| compound | system | method | remark | result |
|---|---|---|---|---|
| amorphous In-Ga-Zn-O (In:Ga:Zn = 4:2:3) | O atom (of a hydroxyl; neighbours Ga at 1.96 Å (which has 3 O), Zn at 1.99 Å (4 O), In at 2.30 Å (5 O); H at 1.035 Å; 1.04 Å from the defect) at an O vacancy holding two H (charge +2; as one H on metal and a hydroxyl; the missing O was bonded to 2 In and 2 Ga; nearest metals Ga at 1.8 Å, Ga at 2.2 Å, In at 2.4 Å, In at 2.5 Å and Zn at 3.5 Å) | HSE06 ΔSCF on r²SCAN geometries | a learned potential made the glass; without the cell's charged background, about 0.2 eV higher per unit of positive charge | O 1s core-level shift (CLS) from the mean O binding energy in the pristine film 1.93 eV |
| gas-phase dissociative electron attachment e⁻ + SiH2(py) → SiH(py)⁻ + H | py: pyridine | CCSD(T)//ωB97X-D3(BJ) | not checked against measurements | thermodynamic threshold (T = 0 K) 2.24 eV |